[r²SCAN] non-crystalline InGaZnO4, Ga atom (bonded to 5 O; 3.93 Å from the defect) at an O vacancy (charge +2; the missing O was bonded to 1 Ga and 3 Zn; nearest metals Zn at 2.1 Å, Zn at 2.6 Å, Zn at 2.7 Å, Ga at 2.9 Å and In at 3.5 Å) (remark: such values missed their lab check; a learned potential made the glass): ⁷¹Ga quadrupolar coupling constant C_Q = -13.7 MHz, ηQ = 0.24